## (101) face of alpha-cristobalite SiO$_2$ carrying 4.9 hydroxyls per square nanometre as single silanols, Cl atom (bonded to Ta; Cl-Ta 2.25 Å) of intact adsorbed TaCl5, coverage 0.61 per nm²
r2SCAN ΔSCF on r2SCAN+rVV10 geometries results
remark: its lab check passed, but had no case like this
Cl 2p3/2 XPS binding energy referred to the vacuum level of the surface before adsorption and calibrated to a single measured peak: 205.32 eV

## gas-phase ion-pair formation e⁻ + Mo(acac) → Mo⁺ + acac⁻ + e⁻, acac: acetylacetonato
r2SCAN-D4//ωB97X-D3(BJ) results
remark: not checked against measurements; a ground state's spin is unsure
thermochemical threshold at 0 K: 7.83 eV